Simulation summary

Task: estimate the r2SCAN result for tetragonal HfIr5Al4 (P4/mmm, No. 123) (uniaxial strain ∥ [001]: +1.5%).
Answer: volume 14.2 Å³ per atom

Q: What does PET-OMat-S+D3(BJ) (machine-learned potential) give for monoclinic ordered InSe0.5S0.5 (Cm, No. 8) (remark: doubtful: it relaxed to a cell whose proportions differ from the given one's by over 8%)?
A: The volume is 24.1 Å³ per atom.

Q: What does rMS-RPBEl give for cubic Li3Dy (Fm-3m, No. 225) (remark: doubtful: the run may have ended in a false, metastable or unconverged electronic or spin state)?
A: The volume is 26.5 Å³ per atom.

Task: estimate the r2SCAN result for LuNiF5 (C2/c).
Answer: volume 13.8 Å³ per atom